{"compound": "YSc₂N", "space_group": "R-3m", "system": "neutral Sc monovacancy (VSc), 36-atom cell", "method": "DFT (PBEsol)", "density of states within about 0.4 eV of the Fermi level [states/eV per atom]": 0.981}